crystal & space group & case & method & remark & result \\
\hline
α-Al2O3 & R-3c & Fe on Al's site, net spin 5 μB at charge 0 and 4 μB at charge -1 & DD-r2SCAN & such values missed their lab check & FWHM at 0 K of the luminescence from electron capture by a centre of charge 0 0.75 eV; free-to-bound emission linewidth at 0 K (hole capture in charge state -1) 0.75 eV \\
amorphous Si2N2O with 1.7 NH2, 3.4 OH and 3.4 NH per nm² & - & reaction O-H* + Ru(EtCp)2 → O-Ru(EtCp)* + EtCpH (Ru(EtCp)2 = bis(ethylcyclopentadienyl)ruthenium), 1.18 nm² cell, gas at 10 Pa & transition-state theory on ωB97M-V//r2SCAN+rVV10 & r2SCAN+rVV10 missed its lab check on sticking probabilities; its edge-sharing tetrahedra may be unusually reactive; one patch of a glass that a learned potential made; the slab has a lower form & log10 of the site-normalized net reaction rate in s⁻¹ at 150 °C, with competing channels neglected -21.1; log10 of the site-normalized net reaction rate in s⁻¹ at 250 °C, with competing channels neglected -16.2; log10 of the site-normalized net reaction rate in s⁻¹ at 350 °C, with competing channels neglected -13.4; log10 of the site-normalized net reaction rate in s⁻¹ at 450 °C, with competing channels neglected -11.6 \\
gas-phase ion-pair formation e⁻ + ZrCpCl → ZrCp⁺ + Cl⁻ + e⁻ & - & - & ωB97M-V//ωB97X-D3(BJ) & not checked against measurements & thermochemical threshold at 0 K 7.39 eV \\
Ni substituting for Sc at the Σ5 (210)[001] symmetric tilt grain boundary in L12 Al3Sc & - & most stable site, one solute atom per 1.12 nm² & r2SCAN & - & closest Ni-Al separation at the solute atom 2.42 Å; closest Ni-Sc separation at the solute atom 2.69 Å; Voronoi volume of the Ni solute 14.4 Å³ \\
the Σ57 (871)[-111] symmetric tilt grain boundary in fcc Al & - & - & RPBE & the same calculation in r2SCAN missed its lab check; may depend on the cell's size & grain boundary formation energy 0.346 J/m2 \\
gaseous Ta(NtBu)(NH2)3 & - & name: triamido(tert-butylimido)tantalum & ωB97X-D3(BJ) & - & shortest Ta–N bond length (central atom to ligand) 1.764 Å; longest Ta(center)–N(ligand) distance 2.006 Å; narrowest N–Ta–N angle 108 °; largest N–Ta–N bond angle 111 ° \\
otherwise hydrogen-covered silicon (001)-(2×1) surface with SB steps in the rebonded configuration & - & reaction PH3(g) → PH2* + H* (dissociative adsorption) at two neighbouring rebonded atoms at a step's foot (bare Si and bare Si), 4.73 nm² slab cell & RPBE//r2SCAN+rVV10 & not checked against measurements & energy of adsorption before reaction, with negative values for bound states -0.63 eV; E(product) − E(separated reactants) -2.18 eV \\
gas-phase dissociative ionization e⁻ + Bi(vinyl)2 → Bi(vinyl)⁺ + C2H3 + 2 e⁻ & - & - & CCSD(T)//ωB97X-D3(BJ) & not checked against measurements & thermochemical threshold at 0 K 9.60 eV \\
CH$_{2}$⁻ formation from gaseous CH$_{2}$CHO by electron-induced ion-pair dissociation, leaving HCO⁺ & - & parent molecule: vinoxy radical & ωB97M-V//ωB97X-D3(BJ) & not checked against measurements & thermochemical threshold at 0 K 11.82 eV \\
aluminum nitride & P6$_{3}$mc & B4 structure, tensile axis ∥ [2$\bar{1}$$\bar{1}$0], uniaxial stress state & PBEsol & - & true stress at 1% tensile strain 3.08 GPa; true stress at 2.5% tensile strain 7.42 GPa; true stress at 5% tensile strain 13.9 GPa; true stress at 7.5% tensile strain 19.6 GPa; true stress at 10% tensile strain 24.5 GPa; true stress at 12.5% tensile strain 28.4 GPa \\
In-Ga-Zn oxide (amorphous, 2:1:3 metal atomic ratio) & - & Ga atom (bonded to 5 O; to 4 O without the defect; 3.98 Å from the defect) at an O vacancy (charge +2; the missing O was bonded to 1 In and 2 Zn; nearest metals Zn at 2.2 Å, Zn at 2.3 Å, In at 2.4 Å, Zn at 3.1 Å and In at 3.1 Å) & HSE06 on r2SCAN geometries & such values missed their lab check; a learned potential made the glass & quadrupole interaction constant C_Q of the ⁷¹Ga nucleus 14.9 MHz \\
low-density amorphous structure of InGaZnO$_{4}$ at 4.75 grams per cubic centimetre & - & Ga atom (bonded to 4 O; 3.08 Å from the defect) at an O vacancy (charge +2; the missing O was bonded to 2 In, 1 Ga and 1 Zn; nearest metals Ga at 2.1 Å, In at 2.2 Å, In at 2.7 Å, Zn at 2.9 Å and Ga at 3.1 Å) & LAK on r2SCAN geometries & such values missed their lab check; a learned potential made the glass; includes a lasting rearrangement of the glass & quadrupole interaction constant C_Q of the ⁷¹Ga nucleus 22.6 MHz \\
rutile TiO2 with 1 Al for Ti and 1 Ta for Ti in 8 formula units & - & lowest arrangement found, stress-free, space group Cm, the ideal rutile cell's axes a ≤ b, single domain at 0 K and fixed strain & r2SCAN+rVV10 with PBEsol's Born charges and ε∞ & this method missed its lab check; the cell is polar, so this may be a frozen ferroelectric's response; undoped rutile TiO2 comes out much too soft & minimum eigenvalue of the total (electronic + ionic) dielectric tensor 85.3; middle eigenvalue of the static dielectric tensor 89.0; max. principal static k-value 146 \\
one Ni-for-Si substitution 1.9 Å deep in PtSi(011) with Si termination & - & c > a > b cell setting & BEEF-vdW on rescaled rev-vdW-DF2 geometries & the same calculation in rev-vdW-DF2 missed its lab check on pure metals; metastable, as a structure with a displaced host atom lies lower & E$_{sub}$ (Ni replacing Si, vs. solid Si and FM solid Ni) 0.89 eV; segregation energy relative to the equivalent site 5.1 Å below the surface (negative if this site is favored) 0.09 eV \\
In-Ga-Zn oxide (amorphous, 1:1:4 metal atomic ratio) & - & Zn atom (bonded to 5 O; 3.75 Å from the defect) at an O vacancy holding two H (charge +2; as one H on metal and a hydroxyl; the missing O was bonded to 2 Ga and 1 Zn; nearest metals Ga at 1.8 Å, Zn at 1.9 Å, Ga at 2.0 Å, Ga at 3.2 Å and Ga at 3.4 Å) & LAK on r2SCAN geometries & such values missed their lab check; a learned potential made the glass & ⁶⁷Zn C_Q 16.0 MHz \\
the gas-phase reaction TaCl4(NEtMe) → TaCl4 + NEtMe & - & - & r2SCAN-D4//PBE0-D3(BJ) & not checked against measurements & enthalpy of bond dissociation at 298 K 295.0 kJ mol⁻¹ \\
amorphous SiO2 with 4.1 OH per nm² & - & reaction O-H* + HfCp2Me2 → O-Hf(C5H5)2Me* + CH4 (HfCp2Me2 = bis(cyclopentadienyl)dimethylhafnium) at a full inhibitor layer of (dimethylamino)trimethylsilane (bound by SiMe3(NMe2) + H* → SiC3H9* + C2H7N; 2.8 per nm²), less one molecule per cell,, 1.45 nm² cell & ωB97M-V//r2SCAN+rVV10 & not checked against measurements; one patch of a glass that a learned potential made; the slab has a lower form & E$_{TS}$ − E(separated reactants) 0.23 eV; activation barrier from the adsorbed state 1.11 eV; increase in TS energy caused by the inhibitor, relative to the uninhibited surface, each at its best site 0.88 eV; reaction energy from the separated reactants to the adsorbed products -1.84 eV; ΔE, separated reactants → separated products -1.78 eV \\
osmium & P6$_{3}$/mmc & Mo_Os at the (0001) I2 stacking fault & r2SCAN & this method missed its lab check; the reference site may not be converged & Δγ per 1% of sites (dilute random solution estimate) -0.2 mJ/m² \\
an isolated pair of neutral V and Mn atoms & - & lowest electronic state found, relative to the separate atoms & scalar-relativistic Hartree-Fock & not checked against measurements & V(r = 0.2 Å) 10708.2 eV; V(r = 0.25 Å) 6566.5 eV; V(r = 0.3 Å) 4199.6 eV; V(r = 0.35 Å) 2816.4 eV; V(r = 0.4 Å) 1978.8 eV; V(r = 0.45 Å) 1445.7 eV \\
SiC & P63mc & N on Si's site at the quadruple Shockley stacking fault (4,4) on (0001), 4H polytype, Zhdanov numbers counted towards the Si face, charge +1 & PBEsol on rescaled r2SCAN geometries (VASP) & not checked against measurements; uncertain by about 0.01 eV from the potential step across the fault & energy change on moving the guest from a bulk cubic site on its lower-energy side of the polar fault to the site nearest the fault plane (negative if bound) 0.186 eV; energy change on moving the guest from a bulk cubic site on its lower-energy side of the polar fault to the lowest-energy site near the fault (negative if bound) 0.103 eV \\
clean Ru(0001) & - & intact adsorbed Si2Cl6, adsorbed at a surface density of 0.99 × 10¹⁴ per cm² & r2SCAN on r2SCAN+rVV10 geometries & at best metastable, as a reacted form is lower & work function after adsorption 4.18 eV \\
(110) 180° domain wall in orthorhombic Pca21 ZrO$_{2}$ & - & with the tetragonal pattern kept and the polar layers in register & PBEsol & not checked against measurements & domain wall formation energy per unit area 270.2 mJ/m²; barrier for the whole wall to move one step with oxygen crossing the cation plane 646.4 mJ/m²; ΔP across the wall, with O crossing the cation plane 132.6 μC cm⁻² \\
amorphous In-Ga-Zn oxide (In:Ga:Zn = 1:1:2) & - & Zn atom (bonded to 4 O; 3.64 Å from the defect) at an O vacancy holding two H (charge 0; as two H on metals; the missing O was bonded to 1 In, 1 Ga and 2 Zn; nearest metals In at 1.9 Å, Zn at 2.4 Å, Zn at 2.4 Å, Ga at 2.7 Å and Zn at 3.4 Å) & r2SCAN & not checked against measurements; a learned potential made the glass; includes a lasting rearrangement of the glass; with the core hole its sign may differ & initial-state Zn 1s core-level shift (CLS) from the mean Zn binding energy in the defect-free film -0.21 eV; Zn 1s BE shift (initial state only, same atom, defective minus pristine) -0.13 eV \\
TiN(001)/a-HfO$_{2}$/TiN(001) MIM structure with 5.2 added oxygen atoms per nm² & - & Ti atom (bonded to 5 O at 1.86 to 2.17 Å and 1 N at 2.24 Å; 4.7 Å from the defect's centre; 2.2 Å into the amorphous HfO2 from the electrode's outer plane) at F on N's site (in the electrode's outer plane) in a stack & r2SCAN ΔSCF & atoms' shifts narrowly missed their lab check; one small model of the interface; the stack has a lower, rebuilt form; includes a wider rearrangement of the stack; atoms move off their sites; a final state screened by an electron from the metal, up to 1 eV under the poorly screened one & XPS binding energy of Ti 2p3/2 with respect to the Fermi level, calibrated to a single experimental line 456.54 eV; Ti 2p core-electron binding energy (CEBE) minus its mean inside the electrode without the defect 1.48 eV \\